Task: estimate the LDA result for SrCaO2 in P4/mmm.
Answer: mean atomic volume 15 Å³ per atom

Q: What does r2SCAN give for AuAlTe2 in I-42d (remark: without LO-TO splitting)?
A: The highest-frequency Γ mode without LO–TO splitting is 310 cm-1.

Q: What does SCAN give for KNa2TlBr4 in P2/m (remark: doubtful: it includes the strain energy of another functional's geometry)?
A: The ΔEf is -1.7 eV atom⁻¹.

Q: What does PBEsol give for MgZn4Se3Te2 in Cm (+2% biaxial strain in the (001) plane) (remark: without LO-TO splitting)?
A: The highest-frequency Γ mode without LO–TO splitting is 282 cm-1.

Task: estimate the PBEsol result for Ti5NbC3 in P31m.
Answer: N(E) within ~0.4 eV of EF 0.818 states/eV per atom, maximum zone-centre vibrational frequency of the computational cell 662.9 cm-1 and mixing energy relative to Nb2C and Ti2C in the P-3m1 structure 0.741 meV per atom

Q: What does PET-OMAD-S (machine-learned potential) give for PdTe5 in P2/m (+3.6% shear strain between [100] and [010]) (remark: without LO-TO splitting)?
A: The highest-frequency Γ mode without LO–TO splitting is 163 cm-1.

Experiment gives unstrained InGaZnO4 (R-3m) a band gap of 3.5 eV (single crystal).
Q: What does optB88-vdW give for indium gallium zinc oxide in R3m (-3% biaxial strain in the (11-20) plane)?
A: The calculated band gap Eg is 1.3 eV.

Task: estimate the HSE06 result for Ca2AuCu in Fm-3m.
Answer: mean atomic volume 24 Å³ per atom